Simulation summary

We ran rev-vdW-DF2 on the reaction cyclo[CH(O)CHCHCHCHCH]* → cyclo[CCHCH(O)CHCHCH]* + H* on Mo(321) (remark: not checked against measurements) and found that its ΔE of reaction with adsorbates at infinite separation is -0.06 eV.